DFT results

Formula & Space group & System & Theory & Remark & Mean phonon relaxation rate due to defect scattering at 2 THz [ns⁻¹] & Mean phonon relaxation rate due to defect scattering at 3 THz [ns⁻¹] & Mean phonon relaxation rate due to defect scattering at 4 THz [ns⁻¹] & Mean phonon relaxation rate due to defect scattering at 6 THz [ns⁻¹] & Mean phonon relaxation rate due to defect scattering at 8 THz [ns⁻¹] & Mean phonon relaxation rate due to defect scattering at 12 THz [ns⁻¹] \\
\hline
4H-SiC & P63mc & Mg on C's site, 4H polytype, quasi-cubic (k) C site, charge +2, 2 unpaired electrons, Mg relaxed off the site, no free-carrier scattering, 1e20 defects/cm³ & PBEsol (partly with r2SCAN force constants) + T-matrix and Boltzmann transport & the same calculation in r2SCAN missed its lab check on dopants that give free carriers; the defect's scattering is probably a little low; leaves out scattering by the defect's spin or reorientation; from a small supercell, whose images affect the defect strongly & 1.9 & 400 & 28 & 150 & 210 & 210 \\